Calculated properties

r2SCAN run on ordered PtSn0.5Ge0.5 (space group No. 59) finished: volume = 18.6 Å³ per atom
r2SCAN run on Ba8Ag2Ge (space group Cm) finished: states at the Fermi level per eV per atom of its element (Ba 5d) = 0.73, states at the Fermi level per eV per atom of its element (Ag 4d) = 0.017, states at the Fermi level per eV per atom of its element (Ge 4s) = 0.014, states at the Fermi level per eV per atom of its element (Ge 4p) = 0.35
r2SCAN run on Sc5Ga2Te (space group No. 140) finished: shear modulus = 42.7 GPa, Young's modulus = 108 GPa, Poisson ratio = 0.26, density = 4.75 g/cm³, hydrostatic bulk modulus = 75.2 GPa, universal anisotropy index = 0.57
r2SCAN+U run on PbTiF5 (space group No. 15) finished: energy above hull = 9 meV/atom, density = 4.90 g/cm³, formation energy with spin-orbit coupling = -3.149 eV/atom
r2SCAN run on stannite Cu2MnSnSe4 (space group I-42m) finished: largest spin moment within a sphere = 4.26 μB
r2SCAN shifted to the HSE06 gap run on CsRb3K2F6 (space group No. 12) finished: refractive index at long wavelengths = 1.44, electronic permittivity = 2.08, refractive index at 589 nm = 1.45, birefringence at long wavelengths = 0.001, birefringence at 589 nm = 0.001, Abbe number = 89
r2SCAN+U run on FrFePO4·6H2O (space group No. 44) finished: mean electron mass = 0.48 electron masses
r2SCAN run on Ba3Cu11 (space group No. 71) finished: mean Bader basin volume (Ba) = 27.0 Å³, mean Bader basin volume (Cu) = 17.3 Å³
r2SCAN run on CsAcO2 (space group No. 166) finished: electrons per atom (filled shells, Cs 5p) = 5.9, band centre from the valence band top (filled shells, Cs 5p) = -8.21 eV, electrons per atom (filled shells, Ac 6d) = 1.2, band centre from the valence band top (filled shells, Ac 6d) = -1.46 eV, electrons per atom (filled shells, Ac 5f) = 0.5, band centre from the valence band top (filled shells, Ac 5f) = -1.11 eV
r2SCAN+U run on perovskite NaVF3 finished: mean Bader basin volume (Na) = 8.1 Å³, mean Bader basin volume (V) = 10.3 Å³, mean Bader basin volume (F) = 14.1 Å³
r2SCAN+U+rVV10 run on K2Ni(CO3)2·4H2O (space group No. 14) finished: other spins edge below the valence band top = 0.41 eV, other spins edge above the conduction band bottom = 0.58 eV
r2SCAN run on LiBaPu2N4 (space group No. 63) finished: quadrupole coupling size (Ba) = 59.3 MHz, highest NQR line (Ba) = 30.5 MHz
HSE06 run on GaAlS3 (space group No. 36) finished: calculated least direct gap = 3.65 eV, calculated band gap with spin-orbit coupling = 3.50 eV
r2SCAN+rVV10 run on ethylenediammonium tetrachlorocadmate (space group No. 14) finished: bulk over shear modulus = 3.25, longitudinal sound speed = 4.22 km/s, transverse sound speed = 1.97 km/s, mean sound speed = 2.22 km/s, Debye temperature = 289 K, minimum lattice thermal conductivity = 0.87 W/(m K)
r2SCAN+rVV10 run on Na2PuZr2Se6 (space group No. 12) finished: mean Bader charge (Na) = 0.86 e, mean Bader charge (Pu) = 1.62 e, mean Bader charge (Zr) = 1.98 e, mean Bader charge (Se) = -1.22 e
r2SCAN run on CsAgAlF6 (space group No. 62) finished: electron mass (along a) = 1.4 m_e, electron mass (along c) = 40 m_e, electron mass (along b) = 43 m_e
r2SCAN+U+rVV10 run on Fr2CuMnCl6 (space group I4/mmm) finished: magnetisation = 0.18 T
r2SCAN+rVV10 run on Na2BaPbBr6 (space group No. 146) finished: band centre from the valence band top (filled shells, Br 4p) = -1.29 eV
r2SCAN run on grandidierite (MgAl3SiO6(BO3)) finished: shear modulus = 88.1 GPa, Young's modulus = 222 GPa, Poisson ratio = 0.26, density = 2.93 g/cm³, hydrostatic bulk modulus = 151 GPa, universal anisotropy index = 0.52
r2SCAN run on TiV5 (space group No. 12) finished: electrons per atom (filled shells, Ti 3d) = 3.0, band centre from the Fermi level (filled shells, Ti 3d) = -1.50 eV, electrons per atom (filled shells, V 3d) = 4.0, band centre from the Fermi level (filled shells, V 3d) = -1.51 eV
r2SCAN run on Sr2PdPt3Zn4 (space group No. 115) finished: mean Bader charge (Sr) = 1.44 e, mean Bader charge (Pd) = -0.52 e, mean Bader charge (Pt) = -1.21 e, mean Bader charge (Zn) = 0.32 e
r2SCAN+rVV10 shifted to the HSE06 gap run on Rb2KIrCl6 (space group No. 164) finished: refractive index at long wavelengths = 1.68, electronic permittivity = 2.83, refractive index at 589 nm = 1.71, birefringence at long wavelengths = 0.006, birefringence at 589 nm = 0.006, Abbe number = 34
r2SCAN run on Y3Ni4Ge2Si2 (space group Immm) finished: interband ε2 (0.5 eV) = 26, interband ε2 (0.75 eV) = 21, interband ε2 (1 eV) = 22, interband ε2 (1.25 eV) = 21, interband ε2 (1.5 eV) = 16, interband ε2 (2 eV) = 17
r2SCAN + spin-orbit coupling run on AgSe3I (space group No. 53) finished: valence spin splitting = 0.00 meV, valence spin splitting coefficient α = 0.00 eV Å, conduction spin splitting = 0.00 meV, conduction spin splitting coefficient α = 0.00 eV Å